DFT results

Q: What does r2SCAN on HSE06 geometries give for the Nb_Hf defect in monoclinic HfO₂ (0 charge state, S = 1/2, symmetry close to C1)?
A: The combined contribution of all hafnium atoms to the net spin magnetisation is 0.05 electrons, the combined contribution of all niobium atoms to the net spin magnetisation is 0.75 electrons and the combined contribution of all oxygen atoms to the net spin magnetisation is 0.20 electrons.